crystal & symmetry & case & method & remark & result \\
\hline
electron-induced fragmentation of gas-phase MgCl into Cl⁺, a neutral magnesium atom and 2 outgoing electrons & - & - & B2GP-PLYP-D3(BJ)//ωB97X-D3(BJ) & not checked against measurements & thermochemical threshold energy at 0 K 16.13 eV \\
tetragonal STO & No. 140 & $\mathrm{V_{O}}$–$\mathrm{V_{Sr}}$, charge +1, spin 1/2, on the O site with 4 Sr and 2 Ti at a mean 2.49 Å, about C1 symmetry, nucleus: Ti with 6 O at 1.80 to 2.30 Å, 2.3 Å from the atom with the most spin & PBEsol on HSE06 geometries & this charge is never the stable one; some of the distortion may be the host's own & isotropic ⁴⁷Ti hyperfine coupling a 0.80 MHz; axial ⁴⁷Ti hyperfine coupling b (A∥ = a + 2b) -0.30 MHz; quadrupole coupling eQVzz/h of ⁴⁷Ti 22.0 MHz; net spin on the atom (in its Voronoi cell) -0.005 electrons \\
MoH2Cp2 adsorbed on Mo(110) precovered with 11.4 O per nm² & - & slab area 1.75 × 10⁻¹⁴ cm² per cell & rev-vdW-DF2 & the layer has a lower arrangement that the search missed & shortest bond from adsorbate Mo to surface Mo 2.65 Å; shortest bond from adsorbate C to surface Mo 2.27 Å; shortest bond from adsorbate H to surface Mo 1.90 Å; longest C-C bond length within the adsorbate 1.50 Å; longest Mo-C bond length within the adsorbate 2.40 Å; longest Mo-H bond length within the adsorbate 1.87 Å \\
Al at the Σ5 [001] symmetric tilt grain boundary with (310) boundary plane in fcc Cu & - & substitutional at Cu site, 4.95 solute atoms/nm² & r²SCAN + Landauer transport & this method missed its lab check on pure metals' clean boundaries; may not be converged & specific resistance added to the clean boundary's 0.047 fΩ m²; specific resistance 0.200 fΩ m²; mean electron reflection probability 18.6 %; Landauer conductance per area 0.9311 ×10¹⁵ S/m² \\
thermal ALD cycle Ru(Me-amd)2(CO)$_{2}$ / purge / CH$_{3}$OH / purge for Ru on Ru(0001) & - & doses: 10 Pa for 2 s then 100 Pa for 10 s, with 5 s purges, Me-amd: N,N'-dimethylacetamidinate & a mean-field microkinetic model on RPBE//rev-vdW-DF2 (worse than guessing on published processes) & this model missed its lab check; the model has no sink for the precursor's carbon, so any that stays limits growth; no growth of Ru; that may be false, as this functional puts deposition too far uphill & net Ru growth per cycle (100 °C) 0.00 atoms/nm²; net Ru growth per cycle (200 °C) 0.00 atoms/nm²; net Ru growth per cycle (300 °C) 0.00 atoms/nm²; net Ru growth per cycle (400 °C) 0.00 atoms/nm² \\
rocksalt yttrium bismuthide & - & r2SCAN-optimized geometry & DFT-PBEsol & without dispersion, so weakly bound layers or chains may lie too far apart & ballistic conductance per area (across the (001) plane) 0.127 ×10¹⁵ S/m²; ballistic conductance per area (across the (110) plane) 0.131 ×10¹⁵ S/m²; ballistic conductance per area (across the (111) plane) 0.134 ×10¹⁵ S/m² \\
bare W(110) & - & reaction Mo(cht)(CO)3 → Mo(cht)(CO)3* (between the inhibitors; Mo(cht)(CO)3 = tricarbonyl(cycloheptatriene)molybdenum) at a full inhibitor layer of 3-hexyne (bound by hexyne → C6H9* + ½ H2; 3.4 per nm²), less one molecule per cell,, 1.48 nm² cell & optB88-vdW//r²SCAN+rVV10 & not checked against measurements; the top may be a constrained point on the way into the layer & transition-state energy (relative to the separated reactants) -0.20 eV; activation barrier (from the adsorbed state) 0.66 eV \\
single-layer WS$_{2}$ stacked on polar single-layer CuInP$_{2}$S$_{6}$ & - & 2×2 overlayer on a 1×1 polar substrate strained to fit, Cu side up, substrate P↑ (toward WS$_{2}$) & r²SCAN+rVV10 & not checked against measurements & valence band maximum relative to the vacuum above (at Γ in the supercell's folded zone) -5.924 eV; share of the valence band maximum on layer 1 from the bottom 6 %; share of the valence band maximum on layer 2 from the bottom 94 %; conduction band minimum relative to the vacuum above (at Γ in the supercell's folded zone) -4.518 eV; share of the conduction band minimum on layer 1 from the bottom 96 %; share of the conduction band minimum on layer 2 from the bottom 4 % \\
the aqueous cleavage of the Si-Cl bond of Si(OH)3-Cl by F⁻ & - & 3 further explicit waters, etchant at 1 mol/L, an alternative to the lowest path found, direct path with no adduct & ωB97M-V/SMD//B3LYP-D4 & this method missed its lab check & Gibbs energy barrier at 25 °C (largest rise from the reactants or any minimum reached first) 29.2 kJ/mol \\
dissociative (e,2e) reaction of gas-phase CrS$_{3}$ leading to atomic S and rearranged CrS$_{2}$⁺ & - & - & CCSD(T)//ωB97X-D3(BJ) & not checked against measurements; a large triples correction & thermochemical threshold energy at 0 K 10.35 eV \\
Ta on Zr's site beside an adatom of H in free-standing monolayer 1T-ZrS2 & - & - & DFT-HSE06 & such sites, shapes and spins missed their lab check & net spin moment (charge 0) 0.0 μB; distance from the Ta atom to its nearest neighbour, H (charge 0) 1.71 Å; Bader charge of the Ta atom (charge 0) 2.16 e; distance from the H atom to its nearest neighbour, Ta (charge 0) 1.71 Å; Bader charge of the H atom (charge 0) -0.23 e; net spin moment (charge -1) 1 μB \\
gas-phase dissociation HfF4(CO)⁺ (in loosely held pieces) → HfF3(CO) + F⁺ & - & - & ωB97M-V//ωB97X-D3(BJ) & not checked against measurements; DFT may falsely share the charge between the ion's pieces & dissociation energy at 0 K 11.62 eV \\
a-HfO$_{2}$ with a surface OH coverage of 6.7 per nm² & - & reaction O-H* + Hf(NEtMe)4 → O-Hf(NEtMe)3* + HNEtMe (Hf(NEtMe)4 = tetrakis(ethylmethylamido)hafnium) at a full inhibitor layer of bis(dimethylamino)dimethylsilane (bound by SiMe2(NMe2)2 + H* → SiC4H12N* + C2H7N; 1.7 per nm²), less one molecule per cell,, 1.19 nm² slab cell, gas phase at 10 Pa & transition-state theory on optB88-vdW//r²SCAN+rVV10 & not checked against measurements; crowded by its periodic images; one patch of a glass that a learned potential made; other bonds change too; with estimated vibrations & Arrhenius activation energy of the reaction from the adsorbed state (250 °C) 0.08 eV; log10 of the rate constant of the reaction from the adsorbed state in s⁻¹ (250 °C) 8.6 \\
orthorhombic Pca2_1 HfO$_{2}$ with Al and Ge on 12.5% and 6.25% of the cation sites and compensating V_O on 3.12% of the O sites & - & σ = 0, single SQS configuration, Hf$_{26}$Al$_{4}$Ge$_{2}$O$_{62}$ & DFT (LDA) & not checked against measurements; the polar phase is strongly distorted & lattice constant a 5.151 Å; lattice constant b 4.943 Å; lattice constant c 4.949 Å \\
polar orthorhombic (Pca21) HfO2 with Ti on 25% of the cation sites & - & stress-free, one quasi-random Hf24Ti8O64 cell, single domain, axis 1 the long one and 3 along the polarization as counted from fluorite & r²SCAN+rVV10 & - & clamped-ion piezoelectric constant e33 0.67 C/m²; internal-strain part of the piezoelectric constant e33 -2.74 C/m²; clamped-ion elastic constant C33 458 GPa \\
cyclo[CH(SiI$_{2}$)CHCHCHCH]* ⟶ cyclo[CH(SiI)CHCHCHCH]* + I* on NiSi$_{2}$(111) with Si termination & - & - & optB88-vdW//rev-vdW-DF2 & the same calculation in rev-vdW-DF2 missed its lab check & activation barrier from the adsorbed reactant 0.54 eV \\
a-InGaZnO (In:Ga:Zn = 2:2:1) & - & O atom (bonded to 3 In and 1 Ga; 3.96 Å from the defect) at interstitial H (charge +1; as a hydroxyl; nearest metals In at 2.6 Å, In at 2.8 Å, In at 2.9 Å, In at 3.0 Å and Ga at 3.1 Å) & DFT-r2SCAN & not checked against measurements; a learned potential made the glass; without the cell's charged background, about 0.2 eV higher per unit of positive charge; with the core hole its sign may differ & initial-state O 1s binding-energy shift (relative to its element's mean in the defect-free film) 0.66 eV; initial-state O 1s binding-energy shift (relative to the same atom without the defect) 0.21 eV \\
gas-phase reaction Te(NEt2)2 + H2O → Te(NEt2)(OH) + HNEt2 & - & - & r²SCAN-D4//PBE0-D3(BJ) & not checked against measurements & reaction enthalpy at 298 K -5.8 kJ/mol \\
RuAl (ruthenium aluminide) & No. 221 & $\mathrm{Al_{i}}$ defect, near-⟨110⟩ Al-Al split interstitial on the Al site & PBEsol + dilute-defect thermodynamics with r²SCAN vibrations & not checked against measurements; uses lower magnetic states in which it wasn't relaxed & log10 of the equilibrium concentration per lattice site at 400 °C (stoichiometric crystal) -38.7; log10 of the equilibrium concentration per lattice site at 400 °C (0.2 at.% excess Al) -36.0; log10 of the equilibrium concentration per lattice site at 400 °C (0.2 at.% excess Ru) -41.3 \\
β-Si$_{3}$N$_{4}$(0001) surface terminated with 6.0 NH$_{2}$ and 6.0 NH per nm² & - & band of the C-C stretch of CH bonded to two C and Hf (the higher in wavenumber of 2 such; 2 modes per cell) at the reacting site after the step N-H* + HfCp(NMe2)3 → N-Hf(C5H5)(NMe2)2* + HNMe2, computational cell 1.5 nm² in area & r²SCAN+rVV10 & such values missed their lab check in r2SCAN+rVV10; the product may have lower forms & harmonic wavenumber of the band's lowest mode 1390 cm-1; harmonic wavenumber of the band's highest mode 1395 cm-1 \\
Sc-substituted perovskite SrTiO$_{3}$ (1 Sc_Ti + 1 H_i per 8 f.u.) & - & zero-stress geometry in P1, lowest-energy atomic arrangement found, axes chosen so that a$_{pc}$ ≤ b$_{pc}$ ≤ c$_{pc}$ & DFT (LDA) & the same calculation in r2SCAN+rVV10 missed its lab check; the cell is polar, so this may be a frozen ferroelectric's response; omits the quantum motion that keeps real SrTiO3 non-polar & soft-mode frequency along a 119 cm-1; soft-mode frequency along b 76 cm-1; soft-mode frequency along c 119 cm-1; soft-mode share of the ionic permittivity along a 0.11; soft-mode share of the ionic permittivity along b 0.32; soft-mode share of the ionic permittivity along c 0.12 \\
Mo((CH3)3CN)2(N(CH3)2)2 adsorbed on Mo/Si-terminated tetragonal MoSi2(110) & - & - & RPBE//rev-vdW-DF2 & the same calculation in rev-vdW-DF2 missed its lab check & adsorption energy (negative if bound) 0.59 eV; formation energy (against Mo(s), CH4(g), NH3(g) and H2(g)) 13.58 eV \\
polar Pca2₁ phase of Hf$_{0.5}$Zr$_{0.5}$O$_{2}$ with 6.25 cat.% Sn & - & zero stress, one Hf$_{15}$Zr$_{15}$Sn$_{2}$O$_{64}$ SQS supercell, coherent switching path through the t-phase & DFT-PBEsol & the same calculation in r2SCAN+rVV10 missed its lab check; real films switch at far lower fields & intrinsic coercive field from the path's steepest slope (forward) 13.4 MV/cm; intrinsic coercive field from the path's steepest slope (backward) 13.8 MV/cm \\
gas-phase dissociation BMe2(NCO) → BMe2 + NCO & - & - & ωB97M-V//ωB97X-D3(BJ) & not checked against measurements & bond dissociation energy at 0 K 5.90 eV \\
a-InGaZnO (In:Ga:Zn = 5:1:6) & - & In atom (bonded to 6 O; to 5 O without the defect; 2.59 Å from the defect) at an O vacancy (charge +2; the missing O was bonded to 2 In and 2 Zn; nearest metals Zn at 2.3 Å, In at 2.4 Å, Zn at 2.5 Å, In at 2.6 Å and Zn at 3.0 Å) & DFT-r2SCAN & such values missed their lab check, which had only other elements; a learned potential made the glass; the sign means little, as η is near 1 & quadrupole coupling C_Q of ¹¹⁵In 250 MHz; field-gradient asymmetry η 0.94 \\
Ir/Ru/Ir trilayer of fcc Ir(111) and hcp Ru(0001), the Ru being 2 atomic planes thick & - & stack order bottom-up, strains within 0.4%, close-packed directions coincident, electrodes aligned & DFT-r2SCAN & an idealized interface & interlayer spacing (between the Ru and the upper Ir) 2.17 Å; shortest Ru-Ir distance (between the Ru and the upper Ir) 2.68 Å \\
the aqueous cleavage of the Si-N bond of Si(OH)3-NHBH2 (a cluster model of SiBN) by HF2⁻ & - & 3 further explicit waters, etchant at 1 mol/L, associative path & PBE0-D3(BJ)/SMD//B3LYP-D4 & this method missed its lab check; the change with temperature is unreliable; ωB97M-V's Si-N barriers are far below those from measured etch rates & log10 of the Eyring rate per bond in s⁻¹ (80 °C, 1 mol/L of etchant) 0.3 \\
gas-phase dissociative ionization e⁻ + SnCl3(OEt) → SnCl3 + OEt⁺ (rearranged) + 2 e⁻ & - & - & B2GP-PLYP-D3(BJ)//ωB97X-D3(BJ) & not checked against measurements & thermochemical threshold energy at 0 K 9.39 eV \\
gaseous IrFCl⁺ & - & cation of: chlorofluoroiridium & ωB97M-V//ωB97X-D3(BJ) & - & ground-state spin multiplicity 5 \\
CHC* on Al/Sc-terminated Al$_{3}$Sc(111) & - & slab area 1.16 × 10⁻¹⁴ cm² per cell & RPBE//rev-vdW-DF2 & not checked against measurements & mean formation energy per adsorbate (0.9 per nm², against CH4(g) and H2(g)) 3.71 eV \\
gas-phase electron-impact dissociative ionization Mn(CO) + e⁻ → CO⁺ + Mn + 2e⁻ & - & - & PBE0-D3(BJ)//ωB97X-D3(BJ) & not checked against measurements & thermochemical threshold energy at 0 K 13.99 eV \\
wurtzite Al$_{0.67}$Sc$_{0.33}$N with 8.33% Ga on the cation sublattice & - & zero pressure, one Al$_{28}$Sc$_{16}$Ga$_{4}$N$_{48}$ SQS, single-domain state & DFT (LDA) & not checked against measurements & elastic constant C11 307 GPa; elastic constant C12 159 GPa; elastic constant C13 140 GPa; elastic constant C33 192 GPa; elastic constant C44 98 GPa \\